First-principles data

r2SCAN and r2SCAN+rVV10 gives Ge$_{2}$SeS (space group Pmc2$_{1}$) (remark: signs depend on the cell's orientation) a r33 (ionic) of -6.09 pm/V, a r23 (ionic) of -1.28 pm/V, a r42 (ionic) of -0.98 pm/V, a r51 (ionic) of -0.81 pm/V and a r13 (ionic) of -0.34 pm/V.
r2SCAN+rVV10 gives KGd$_{2}$CuSe$_{4}$ (space group Cmcm) (T = 300 K) an a-axis lattice thermal conductivity of 3.0 W/m·K, a lattice thermal conductivity κ$_{l}$ in the b direction of 1.6 W/m·K and a κ$_{ph}$ ∥ c of 1.6 W/m·K.